cubic Sc2O3 (space group Ia-3), Al on Sc's site next to N on O's site, charge 0, C1 symmetry | RPBE at r²SCAN's lattice | d(N–Al) at the defect: 1.974 Å | ⟨d(Al–O)⟩ over 4 O neighbors of the defect Al: 1.982 Å
diamond-cubic Ge (space group Fd-3m), Al on Ge's site next to N on Ge's site, at the measured lattice, charge -2, Cs symmetry | RPBE (remark: the cell may be too small) | N–Al bond length at the defect (64-site supercell, single k-point): 1.904 Å